First-principles data

Q: What does r²SCAN-D4/SMD//B3LYP-D4 give for the aqueous reaction H2O2 + H8O6Si4 (SMILES O[Si]1(O)O[SiH2]O[SiH2]O[SiH2]O1) → Si(OH)2(OOH)(OSiH2OSiH2OSiH2OH) (undissociated molecules at 1 mol/L in pure water, no explicit solvent) (remark: checked against only a few measurements)?
A: The change in Gibbs energy on reaction at 25 °C is 45.3 kJ/mol.

Q: What does optB86b-vdW on r²SCAN geometries give for Ag impurity in cubic RuTi (space group Pm-3m) (element-rich limits at μ_i = μ_i(pure element) or where a vacancy formation energy reaches zero, other compounds neglected) (remark: the same calculation in r2SCAN missed its lab check; may not be converged with the cell's size; this route is in doubt)?
A: The Ru-rich equilibrium activation enthalpy of diffusion via V_Ti, with its most stable site as the zero of energy is 4.89 eV and the Ti-rich equilibrium activation enthalpy of diffusion via V_Ti, with its most stable site as the zero of energy is 7.99 eV.

Q: What does DFT (r2SCAN) give for an O atom (bonded to 3 Ga; 3.14 Å from the defect) at interstitial H (charge +1; as a hydroxyl; nearest metals Ga at 2.5 Å, Zn at 2.6 Å, Ga at 3.2 Å, Zn at 3.3 Å and Ga at 3.3 Å) in a-GaZnO (Ga:Zn = 2:1) (remark: not checked against measurements; a learned potential made the glass; includes a lasting rearrangement of the glass; without the cell's charged background, about 0.2 eV higher per unit of positive charge; with the core hole its sign may differ)?
A: The initial-state O 1s binding energy relative to the average for oxygen in the defect-free film is 0.91 eV and the O 1s binding energy shift in the initial-state approximation, relative to the same atom without the defect is 0.09 eV.

Task: estimate the DFT (r2SCAN) result for a •N≡Ga3 dangling bond with an added F, near the interface of Si3N4 on polar-face GaN (1.0 Å inside GaN from interface 2, Si3N4/GaN on the (000-1) N face) (remark: one site in one model; a lower structure may be missing; the passivant doesn't stay bonded at the defect; the defect moves or rebonds away from this site; its depth differs with its charge; the same calculation in HSE06 missed its lab check).
Answer: ε(-1/-2) − E_VBM, GaN 1.09 eV

Task: estimate the r²SCAN on HSE06 geometries result for a complex of an Al dopant on a Hf site and an interstitial Cu atom in monoclinic hafnia (space group P2_1/c) (charge -1, spin 1/2, about C1 symmetry, nucleus: Cu with 2 O at 1.92 to 1.95 Å, 1 Al at 2.53 Å and 3 Hf at 2.60 to 2.84 Å, part of the defect and with the most spin) (remark: transition-metal guests' couplings missed their lab check; this charge is never the stable one).
Answer: isotropic hyperfine coupling constant a_iso for ⁶³Cu 1902 MHz and dipolar ⁶³Cu hyperfine coupling A_dip (A∥ = A_iso + 2A_dip) 52.0 MHz

Q: What does rev-vdW-DF2 give for an ordered monolayer of the alkene C10H20 (C-H* + R-CH=CH2 → C-CH2CH2R*, R = octyl) on diamond(111) with each outermost C atom bearing one H (3.65 molecules/nm², 1 per cell) (remark: this kind of calculation missed its lab check; such tilts were far too large)?
A: The chain tilt θ_t away from the perpendicular to the surface is 51 deg.

Q: What does DFT (r2SCAN) give for R3m InGaZnO4 with 11.1% of the In atoms replaced by Mn (1.4×10²¹ cm⁻³) (Ga/Zn layer-ordered crystal, periodic neutral dopants, pristine r2SCAN cell, no SOC) (remark: not checked against measurements)?
A: The E_V(doped) − E_V(undoped) with the host cores aligned is -0.001 eV, the unfolded weight at the valence band edge E_v is 97 %, the Mn share of the VB edge is 0.3 %, the energy of the minority-spin valence band edge relative to the majority-spin edge is -0.002 eV, the shift of the conduction band minimum on doping, referenced to the host atomic cores is 0.088 eV and the CBM spectral weight is 98 %.

Q: What does r²SCAN+rVV10 give for antipolar orthorhombic (Pbca) Hf0.5Zr0.5O2 with Sr on 3.12% of the cation sites and compensating vacancies on 1.56% of the O sites (clamped to the polar phase's (001) plane at +3% biaxial strain, in its own lowest orientation, one quasi-random Zr16Hf15SrO63 cell)?
A: The average volume per cation is 34.55 Å^3 and the average in-plane stress (positive = tensile, negative = compressive) is 9.7 GPa.

Q: What does harmonic transition-state theory on RPBE//rev-vdW-DF2 give for the reaction Si2H6* → 2 SiH3* on Si-terminated TaSi2(10-12) precovered with 6.5 I per nm² (periodic surface cell of 1.53 square nanometres) (remark: the surface itself rearranges; the layer rearranges into a higher form than its reference, and a lower one may exist; an adsorbed state may be short-lived; the search may have missed a lower arrangement of the layer; no saddle, and the path may rise further)?
A: The lg(k_rev/s⁻¹) at 300 °C, site-normalised, unit coverages is 7.7.

Task: estimate the r²SCAN+rVV10 on rev-vdW-DF2 geometries result for an ordered monolayer of the aminosilane C10H12F5NSi (O-H* + R-SiMe2(NMe2) → O-SiMe2R* + HNMe2, R = pentafluorophenyl) on hydroxylated (0001) surface of α-Al2O3 with a bridging OH coverage of 15.3 per nm² (2.56 molecules/nm², 2 per cell) (remark: not checked against measurements).
Answer: reaction energy per molecule relative to the uncoated surface and gas-phase molecules (negative = favorable) -0.34 eV

Task: estimate the DD-PBE0 on HSE06 geometries result for a complex of an Al dopant on a Zr site and a W dopant on a Hf site in ordered Hf0.5Zr0.5O2 (space group Pc) (polar orthorhombic phase, Hf and Zr in alternate (001) planes, charge -1, spin 1, about C1 symmetry, nucleus: Hf with 7 O at 2.05 to 2.24 Å, 3.46 Å from the atom with the most spin) (remark: hardly checked against measurements for such a metal; the isotropic part lacks core polarization).
Answer: ¹⁷⁷Hf Fermi contact hyperfine interaction 7.07 MHz and ¹⁷⁷Hf anisotropic hyperfine parameter b (A∥ = a + 2b) 0.32 MHz

Q: What does RPBE//rev-vdW-DF2 give for MoO2I2* → MoO2I* + I* on Mo(321) precovered with 7.2 CO/nm² (periodic surface cell of 1.11 square nanometres) (remark: the layer rearranges into a higher form than its reference, and a lower one may exist; it may split as it lands; the saddle has no imaginary mode on a rigid slab; the surface itself rearranges)?
A: The barrier height from the adsorbed reactant to the transition state is 0.15 eV.

Q: What does LAK on r²SCAN geometries give for an O atom (bonded to 2 In and 2 Zn; 2.59 Å from the defect) at interstitial H (charge -1; as a hydroxyl; nearest metals Zn at 2.5 Å, Zn at 2.6 Å, Zn at 2.6 Å, Zn at 2.6 Å and In at 2.7 Å) in amorphous In-Ga-Zn oxide (In:Ga:Zn = 1:1:2) (remark: such values missed their lab check; a learned potential made the glass; it may ionize in a larger cell; metals trap two of the electrons, and in HSE06 such forms are almost never as stable as charge +1; includes a lasting rearrangement of the glass)?
A: The ¹⁷O quadrupole coupling constant (C_Q) is 1.38 MHz.

Q: What does DD-r²SCAN give for a complex of a Ga dopant on an Al site and a N vacancy in wurtzite aluminum nitride (space group P6_3mc) (net spin moment: 0 μB for charge +1, 1 μB for charge 0) (remark: such values missed their lab check)?
A: The emission FWHM at 0 K for electron capture in charge state +1 is 0.51 eV and the emission FWHM at 0 K for hole capture in charge state 0 is 0.52 eV.

Task: estimate the ωB97X-D3(BJ) result for gaseous SiHCl2SiF3.
Answer: electric dipole moment 1.42 D

Task: estimate the B3LYP-D4/C-PCM result for the first TS of Si-N bond scission by H3PO4 in aqueous solution (Si(OH)3-NH2 cluster model of silicon nitride) (6 further explicit waters, etchant at 1 mol/L, associative path; at this point: Si-O forms) (remark: the vibrations don't confirm a saddle).
Answer: distance between the central Si and the leaving N 1.866 angstrom, magnitude of the imaginary vibrational frequency 27 cm⁻¹, length of the forming Si–O bond 2.451 angstrom and angle between the forming bond and the leaving-group bond 174 deg